formula & case & functional & remark & centre-to-ligand As–H distance [Å] & d(As–N) [Å] & H–As–H valence angle [deg] & H–As–N angle [deg] \\
\hline
gaseous AsH2(NiPr2)⁺ & doublet, cation of: (diisopropylamino)arsine & ωB97X-D3(BJ) & the ion is at best metastable & 1.512 & 1.884 & 95 & 95 \\